Computed values

DFT-r2SCAN gives a (100)-oriented surface of AsGa3NSb (space group Imm2) (11.2 Å thick) a mean distance to the closest neighbouring atom of 2.240 Å, a slab thickness d between the centres of the outermost atoms of 10.39 Å and a minimum atomic pair distance r_min of 1.912 Å.
DFT-r2SCAN gives the (11-20) surface of GaAlAsSb (space group R3m) (8.4 Å film) a mean distance to the closest neighbouring atom of 2.513 Å, a slab thickness d between the centres of the outermost atoms of 7.252 Å and a minimum atomic pair distance r_min of 2.417 Å.
DFT-HSE06 gives a (11-20)-oriented surface of PbSe2Sr (space group R-3m) (8.7 Å thick) a mean distance to the closest neighbouring atom of 2.889 Å, a slab thickness d between the centres of the outermost atoms of 6.587 Å and a minimum atomic pair distance r_min of 2.841 Å.
DFT-HSE06 predicts that a (100)-oriented surface of Ga5N2P3 (space group Imm2) (3.6 Å thick) has a mean distance to the closest neighbouring atom of 2.025 Å, a slab thickness d between the centres of the outermost atoms of 3.052 Å and a minimum atomic pair distance r_min of 1.842 Å.
DFT-HSE06 predicts that a (100)-oriented surface of AuClFrI2 (space group I4/mmm) (4.1 Å thick) has a mean distance to the closest neighbouring atom of 2.805 Å, a slab thickness d between the centres of the outermost atoms of 3.749 Å and a minimum atomic pair distance r_min of 2.271 Å.
DFT-r2SCAN predicts that a (100)-oriented surface of PtRh2Ru (space group I-4m2) (9.5 Å thick) has a mean distance to the closest neighbouring atom of 2.635 Å, a slab thickness d between the centres of the outermost atoms of 7.557 Å and a minimum atomic pair distance r_min of 2.600 Å.
DFT-PBEsol gives the (100) surface of NpOS (space group P4/nmm) (3.7 Å film) a mean distance to the closest neighbouring atom of 2.370 Å, a slab thickness d between the centres of the outermost atoms of 2.752 Å and a minimum atomic pair distance r_min of 2.217 Å.
DFT-HSE06 predicts that a (010)-oriented surface of Bi2SeTe2 (space group P21/m) (6.5 Å thick) has a mean distance to the closest neighbouring atom of 2.788 Å, a slab thickness d between the centres of the outermost atoms of 5.143 Å and a minimum atomic pair distance r_min of 2.646 Å.
DFT-r2SCAN predicts that a (10-10)-oriented surface of FeHf2V3 (space group P63/mmc) (4.4 Å thick) has a mean distance to the closest neighbouring atom of 2.500 Å, a slab thickness d between the centres of the outermost atoms of 2.831 Å and a minimum atomic pair distance r_min of 2.334 Å.
DFT-PBEsol predicts that a (110) slab of MoTa4V (thickness ≈ 9 Å, Cr substituted for the outermost V) has a mean distance to the closest neighbouring atom of 2.612 Å, a height difference Δz between the highest and lowest atoms of 6.675 Å and a nearest-neighbour distance from a substitution site to the rest of the slab of 2.492 Å.
DFT-PBEsol predicts that a (11-20)-oriented surface of CoO2Pd delafossite (4.2 Å thick) has a mean distance to the closest neighbouring atom of 1.856 Å, a slab thickness d between the centres of the outermost atoms of 2.788 Å and a minimum atomic pair distance r_min of 1.803 Å.
DFT-HSE06 predicts that the (100) surface of Cd3Hg2S4Se (space group I-4m2) (4.2 Å film) has a mean distance to the closest neighbouring atom of 2.474 Å, a slab thickness d between the centres of the outermost atoms of 3.055 Å and a minimum atomic pair distance r_min of 2.454 Å.
DFT-r2SCAN predicts that a (11-20)-oriented surface of N2TaW (space group P3m1) (4.5 Å thick) has a mean distance to the closest neighbouring atom of 1.984 Å, a slab thickness d between the centres of the outermost atoms of 3.623 Å and a minimum atomic pair distance r_min of 1.927 Å.
DFT-r2SCAN gives a (001)-oriented surface of Pd3Se4 (space group C2/m) (11.1 Å thick) a mean distance to the closest neighbouring atom of 2.474 Å, a slab thickness d between the centres of the outermost atoms of 10.40 Å and a minimum atomic pair distance r_min of 2.415 Å.
DFT-r2SCAN predicts that a (100)-oriented surface of HfNNb2 (space group P4/nmm) (8.1 Å thick) has a mean distance to the closest neighbouring atom of 2.290 Å, a slab thickness d between the centres of the outermost atoms of 6.646 Å and a minimum atomic pair distance r_min of 1.992 Å.
DFT-r2SCAN gives a (110)-oriented surface of AlIrMgTi (space group F-43m) (13.1 Å thick) a mean distance to the closest neighbouring atom of 2.614 Å, a slab thickness d between the centres of the outermost atoms of 12.56 Å and a minimum atomic pair distance r_min of 2.493 Å.